Computed values

Within r2SCAN+rVV10, Si substituting for As in AgPAsI (Pmm2) (1 in 8) is found to have a D(E) averaged from about 0.4 eV below to about 0.4 eV above E_F of 0.315 states/eV per atom.
Within GGA-PBEsol, the Cl_B defect (next to 6 Cr and 3 Ti) in TiCrB (P-62m) (doped with 16.7% chlorine) is found to have a D(E) averaged from about 0.4 eV below to about 0.4 eV above E_F of 0.747 states/eV per atom, a spin polarization P close to the Fermi level of -14.79 %, a total spin magnetic moment of the cell of 5.715 Bohr magnetons and a highest spin moment of any atom of 0.897 Bohr magnetons.
Within rev-vdW-DF2, the Bi_Te defect (next to 3 Pt) in HfPtSe₂Te₂ (P3m1) (1/8 substitution) is found to have a D(E) averaged from about 0.4 eV below to about 0.4 eV above E_F of 0.340 states/eV per atom.
Within rev-vdW-DF2, the neutral V_W defect in NbWTe₄ (P-6m2) (periodic cell with 24 atoms) is found to have a D(E) averaged from about 0.4 eV below to about 0.4 eV above E_F of 0.729 states/eV per atom.